DFT results

Calculations on SiFI2* scission to SiFI* + I* on Si-terminated ZrSi2 (021) (axis convention c < a < b) with rev-vdW-DF2 yield a stretched Si-I bond length in the TS geometry (bond breaking) of 3.04 angstrom, an imaginary frequency of the transition state (magnitude, rigid slab) of 34 cm-1, a net Bader charge of the adsorbate at the transition state of -0.53 e and a ZPVE correction to the forward barrier height of -0.02 eV. Calculations on the reaction SiHI2* → SiHI* + I* on Si/Ti-terminated C54-TiSi2(131) (axes a < b < c) with rev-vdW-DF2 yield a stretched Si-I bond length in the TS geometry (bond breaking) of 3.22 angstrom, an imaginary frequency of the transition state (magnitude, rigid slab) of 70 cm-1, a net Bader charge of the adsorbate at the transition state of -0.83 e and a ZPVE correction to the forward barrier height of -0.01 eV.